crystal & space group & case & method & remark & result & experiment \\
\hline
Hf$_{3}$CN$_{2}$ & P6$_{3}$22 & (10-10) surface plane, 14.2 Å slab & DFT (r2SCAN) & doubtful: it includes the strain energy of another functional's geometry & surface formation energy 3.3 J m⁻² & - \\
Cd$_{2}$Ta$_{3}$Sc$_{3}$ & P-4m2 & zirconium-on-tantalum substitution (ZrTa) (next to 4 Cd, 4 Sc and 4 Ta), 1 of 12 replaced & DFT (PBE) & - & DOS within ~0.4 eV of E$_{F}$ 0.943 states/eV per atom & - \\
BiSbSe$_{3}$ & Cc & (010) surface plane, 7.5 Å slab & HSE06@PBE & - & calculated band gap E$_{g}$ 1.7 eV & - \\
TiZrSi$_{2}$ & Pmn2$_{1}$ & germanium-on-silicon substitution (GeSi) (next to 2 Si, 3 Ti and 4 Zr), 1 of 16 replaced & DFT (r2SCAN) & - & energy of substitution 0.3 eV & - \\
NiCoIrSi$_{6}$ & Imm2 & neutral cobalt-on-iridium antisite defect (CoIr), 36 atoms per supercell, pure elements as reference & PET-OMat-S (machine-learned potential) & - & defect formation energy 0.2 eV & - \\
SnGeSi2O8 & P1 & - & SevenNet-l3i5 (machine-learned potential) & - & shear modulus (VRH average) 15.94 GPa; isotropic Young's modulus in the Voigt–Reuss–Hill (VRH) scheme 38.69 GPa; ω$_{max}$(Γ) of the simulation cell 1101 cm⁻¹; E$_{mix}$ (ref. SnSiO$_{4}$ and GeSiO$_{4}$, both C2) -2.271 meV/atom; isotropic Poisson ratio (VRH) 0.213; longitudinal wave speed c$_{L}$ in a polycrystal 3.960 km s⁻¹ & - \\
Nb$_{3}$Ta$_{5}$C$_{2}$N$_{2}$ & Pm & - & DFT (LDA) & - & DOS within ~0.4 eV of E$_{F}$ 0.388 states/eV per atom & - \\
monoclinic arsenic triselenide & P2$_{1}$/c & 2D sheet, 1L & PBE+D3(BJ) & - & valence band maximum below the vacuum level 5.2 eV & - \\
Nb2Mn & - & (0001) film, about 11 Å thick ({111} on the underlying cubic axes), with Zr for the outermost Nb & DFT (PBEsol) & - & WF 2.8 eV & - \\
CaC2-I & I4/mmm & (110) surface, 10.8 Å film & PBEsol+D3 & - & valence band maximum below the vacuum level 5.0 eV & - \\
YKS$_{2}$ & R-3m & (11-20) surface plane, 4.0 Å slab & DFT (PBE) & - & valence band maximum below the vacuum level 5.3 eV & - \\
GaMoAs & I4mm & (100) surface plane, 8.2 Å slab & DFT (PBEsol) & - & surface formation energy 2.1 J m⁻² & - \\
Ti$_{2}$CaSrO$_{6}$ & Fm-3m & - & DFT (LDA) & - & bulk modulus K 205 GPa & - \\
potassium fluoride & Fm-3m & - & DFT (LDA) & - & calculated band gap E$_{g}$ 5.9 eV & band gap = 11.0 eV (NaCl structure, approximate value) \\
tantalum pentoxide & Pbam & neutral copper interstitial defect (Cu$_{\mathrm{i}}$), supercell size: 28 atoms, chemical potential limit: O-rich & DFT (PBE) & doubtful: it includes the strain energy of another functional's geometry & defect formation energy 2.6 eV & - \\
BYNO & Fm-3m & (110) surface plane, 6.0 Å slab & MACE-MPA-0 (machine-learned potential) & - & surface formation energy 1.2 J m⁻² & - \\